Computed values

At the r2SCAN+rVV10 level, a cubic ScAl3(100)/monoclinic HfSe3(001) junction shows a shortest distance across of 2.65 Å and an interface dipole of -1.13 eV.
According to r2SCAN+rVV10, Pm-3m PrHg(110) on F-43m CdSe(110) has a shortest distance across of 2.75 Å and an interface dipole of -1.04 eV.
According to r2SCAN+rVV10, I4/mmm WSi2(101) on P21/c As2Se3(010) has a shortest distance across of 2.24 Å and an interface dipole of 0.505 eV.
At the r2SCAN+rVV10 level, a 3C-Ag(111)/orthorhombic Sr2Si(100) junction shows a shortest distance across of 2.57 Å and an interface dipole of 2.33 eV.
According to r2SCAN+rVV10, a hexagonal C(0001)/tetragonal Sr4P2O(101) junction has a shortest distance across of 3.03 Å and an interface dipole of 1.31 eV.
At the r2SCAN+rVV10 level, Fd-3m HfW2(110) on F-43m GaN(110) shows a shortest distance across of 1.92 Å and an interface dipole of -0.534 eV.
According to r2SCAN+rVV10, a tetragonal MoO2(101)/tetragonal TeO2(100) junction has a shortest distance across of 1.70 Å and an interface dipole of -0.287 eV.
According to r2SCAN+rVV10, a cubic ScPt(110)/half-Heusler YPtSb(110) junction has a shortest distance across of 2.70 Å and an interface dipole of -0.0624 eV.
According to r2SCAN+rVV10, a 3C-Ag(110)/monoclinic Bi2In4S9(001) junction, coincidence cell 3 has a shortest distance across of 2.54 Å and an interface dipole of -0.743 eV.
At the r2SCAN+rVV10 level, a face-centered cubic Al(111)/cubic Bi4Si3O12(100) junction, coincidence cell 3 shows a shortest distance across of 1.78 Å and an interface dipole of -0.120 eV.
At the r2SCAN+rVV10 level, Im-3m Ta(100) on I4/mmm CaO2(001) shows a shortest distance across of 1.87 Å and an interface dipole of -2.08 eV.
At the r2SCAN+rVV10 level, an orthorhombic Ti3B4(001)/cubic YNiBi(110) junction shows a shortest distance across of 2.17 Å and an interface dipole of 0.208 eV.
At the r2SCAN+rVV10 level, a cubic LaMg2(110)/cubic BeS(110) junction shows a shortest distance across of 2.43 Å and an interface dipole of -0.633 eV.
According to r2SCAN+rVV10, a face-centered cubic Au(100)/tetragonal ThOS(001) junction has a shortest distance across of 2.45 Å and an interface dipole of 0.315 eV.
At the r2SCAN+rVV10 level, a body-centered cubic Na(100)/kesterite-type Cu2ZnGeTe4(001) junction shows a shortest distance across of 2.80 Å and an interface dipole of -2.31 eV.
At the r2SCAN+rVV10 level, an orthorhombic Ni2Si(001)/rhombohedral KBrO3(11-20) junction shows a shortest distance across of 1.62 Å and an interface dipole of 0.408 eV.
According to r2SCAN+rVV10, a rhombohedral MoB2(10-11)/cubic GaSb(110) junction has a shortest distance across of 2.13 Å and an interface dipole of 0.208 eV.
According to r2SCAN+rVV10, a face-centered cubic Au(100)/monoclinic Y2GeO5(10-1) junction has a shortest distance across of 2.25 Å and an interface dipole of 0.206 eV.
At the r2SCAN+rVV10 level, a CrB-type NiB(010)/rhombohedral InGaZnO4(11-20) junction shows a shortest distance across of 2.07 Å and an interface dipole of 0.541 eV.
According to r2SCAN+rVV10, a cubic BaZrO3(100)/cubic Ge(100) junction has a shortest distance across of 2.02 Å and an interface dipole of -4.03 eV.
At the r2SCAN+rVV10 level, a Cu3Au-type HfIr3(110)/monoclinic ScAl3N4(010) [wurtzite (11-20)] junction shows a shortest distance across of 1.95 Å and an interface dipole of 1.26 eV.
At the r2SCAN+rVV10 level, a tetragonal MoO2(100)/cubic SrO(100) junction shows a shortest distance across of 2.75 Å and an interface dipole of 2.38 eV.
According to r2SCAN+rVV10, a body-centered cubic Nb(110)/antiferroelectric PbZrO3(100) junction has a shortest distance across of 2.09 Å and an interface dipole of 1.04 eV.
At the r2SCAN+rVV10 level, a tetragonal KN3(001)/cubic Si(100) junction shows a shortest distance across of 1.77 Å and an interface dipole of -0.305 eV.
According to r2SCAN+rVV10, a face-centered cubic Au(110)/γ-Sr2GeSe4(100) junction, coincidence cell 4 has a shortest distance across of 2.51 Å and an interface dipole of 1.76 eV.
According to r2SCAN+rVV10, a cubic ZrMo2(100)/sulvanite-type Cu3VSe4(100) junction has a shortest distance across of 2.54 Å and an interface dipole of -1.34 eV.
According to r2SCAN+rVV10, Fm-3m Al(100) on Fd-3m MgIn2S4(100) has a shortest distance across of 2.31 Å and an interface dipole of -0.544 eV.
According to r2SCAN+rVV10, a cubic ScSe(100)/orthorhombic Bi2GeO5(100) junction has a shortest distance across of 1.99 Å and an interface dipole of -2.71 eV.
At the r2SCAN+rVV10 level, a hexagonal PtSn(10-10)/cubic La2O3(110) junction shows a shortest distance across of 2.08 Å and an interface dipole of 2.63 eV.
According to r2SCAN+rVV10, Fm-3m NbN(100) on P4mm BaTiO3(100) has a shortest distance across of 2.06 Å and an interface dipole of -1.21 eV.
According to r2SCAN+rVV10, a face-centered cubic Pb(100)/tetragonal AgLaOS(103) junction, coincidence cell 2 has a shortest distance across of 2.38 Å and an interface dipole of 0.0124 eV.
At the r2SCAN+rVV10 level, a tetragonal CoPt(001)/trigonal HfS2(0001) junction shows a shortest distance across of 2.24 Å and an interface dipole of -0.637 eV.